DFT results

crystal & symmetry & method & result \\
\hline
K$_{2}$AgCuCl$_{5}$ & Cmc2$_{1}$ & r2SCAN+U+rVV10 & average Bader charge of K 0.85 e; average Bader charge of Ag 0.71 e; average Bader charge of Cu 0.87 e; average Bader charge of Cl -0.66 e \\
MgHf$_{3}$Zr$_{2}$N$_{6}$ & C2/m & r²SCAN & average Bader charge of Mg 1.73 e; average Bader charge of Hf 2.18 e; average Bader charge of Zr 1.91 e; average Bader charge of N -2.01 e \\
YPdSi2 & Pnma & r²SCAN & average Bader charge of Y 1.68 e; average Bader charge of Pd -0.85 e; average Bader charge of Si -0.41 e \\
Sr3Sc4O9 & R3 & r²SCAN & average Bader charge of Sr 1.59 e; average Bader charge of Sc 2.05 e; average Bader charge of O -1.44 e \\
Sc$_{2}$SiO$_{5}$ & I4$_{1}$/amd & r²SCAN & average Bader charge of Sc 2.14 e; average Bader charge of Si 3.32 e; average Bader charge of O -1.52 e \\
Cs$_{2}$MgH$_{4}$ & Pnma & r²SCAN & average Bader charge of Cs 0.80 e; average Bader charge of Mg 1.60 e; average Bader charge of H -0.80 e \\
Sr$_{5}$Ga$_{2}$ & Ibam & r²SCAN & average Bader charge of Sr 1.11 e; average Bader charge of Ga -2.78 e \\
ScFe$_{3}$B$_{4}$ & Cmcm & r²SCAN & average Bader charge of Sc 1.60 e; average Bader charge of Fe 0.11 e; average Bader charge of B -0.48 e \\
Y8Si5As & I-4 & r²SCAN & average Bader charge of Y 1.60 e; average Bader charge of Si -2.17 e; average Bader charge of As -1.94 e \\
Hf$_{8}$RhCu$_{3}$ & P4/mmm & r²SCAN & average Bader charge of Rh -1.65 e; average Bader charge of Cu -1.20 e \\
Cs$_{2}$TiO(P$_{2}$O$_{7}$) & Pnma & r²SCAN & average Bader charge of Cs 0.92 e; average Bader charge of Ti 2.28 e; average Bader charge of P 3.87 e; average Bader charge of O -1.48 e \\
AgIn$_{6}$Ga$_{2}$ & C2/m & r²SCAN & average Bader charge of Ag -0.40 e; average Bader charge of In 0.13 e; average Bader charge of Ga -0.18 e \\
NaBa$_{4}$Ge$_{3}$S$_{10}$Cl & P6$_{3}$ & r2SCAN+rVV10 & average Bader charge of Na 0.86 e; average Bader charge of Ba 1.53 e; average Bader charge of Ge 1.41 e; average Bader charge of S -1.04 e; average Bader charge of Cl -0.85 e \\
Cs$_{3}$Y(PO$_{4}$)$_{2}$ & P2$_{1}$ & r²SCAN & average Bader charge of Cs 0.88 e; average Bader charge of Y 2.31 e; average Bader charge of P 3.86 e; average Bader charge of O -1.58 e \\
SrZn2Ga2 & I4/mmm & r²SCAN & average Bader charge of Sr 1.36 e; average Bader charge of Zn -0.40 e; average Bader charge of Ga -0.28 e \\
Hf$_{3}$Fe$_{8}$In & R3m & r²SCAN & average Bader charge of Hf 1.35 e; average Bader charge of Fe -0.51 e; average Bader charge of In -0.01 e \\
La$_{2}$MoSiO$_{8}$ & P2$_{1}$/c & r²SCAN & average Bader charge of La 2.27 e; average Bader charge of Mo 2.76 e; average Bader charge of Si 3.30 e; average Bader charge of O -1.33 e \\
Ba$_{2}$ZnSnTe$_{5}$ & Cmc2$_{1}$ & r2SCAN+rVV10 & average Bader charge of Ba 1.40 e; average Bader charge of Zn 0.52 e; average Bader charge of Sn 0.76 e; average Bader charge of Te -0.81 e \\
Li$_{3}$ReH$_{6}$ & Cmc2$_{1}$ & r²SCAN & average Bader charge of Li 0.88 e; average Bader charge of Re 0.56 e; average Bader charge of H -0.53 e \\
Ca$_{2}$Mg$_{5}$Ag$_{5}$ & Pmmm & r²SCAN & average Bader charge of Ca 1.40 e; average Bader charge of Mg 1.26 e; average Bader charge of Ag -1.81 e \\
Sc$_{3}$Ni$_{2}$Ir & P4/mmm & r²SCAN & average Bader charge of Sc 1.54 e; average Bader charge of Ni -1.41 e; average Bader charge of Ir -1.79 e \\
Ti2V2Ru & I4/mmm & r²SCAN & average Bader charge of Ti 1.14 e; average Bader charge of V -0.27 e; average Bader charge of Ru -1.74 e \\
C$_{15}$H$_{14}$Cl$_{2}$N$_{2}$O$_{2}$ & P-1 & r2SCAN+rVV10 & average Bader charge of C 0.28 e; average Bader charge of H 0.09 e; average Bader charge of O -1.21 e; average Bader charge of N -1.33 e; average Bader charge of Cl -0.24 e \\
Ba$_{2}$MgMo$_{4}$O$_{10}$(SeO$_{3}$)$_{4}$ & P1 & r2SCAN+U & average Bader charge of Ba 1.72 e; average Bader charge of Mg 1.76 e; average Bader charge of Mo 2.71 e; average Bader charge of Se 2.10 e; average Bader charge of O -1.11 e \\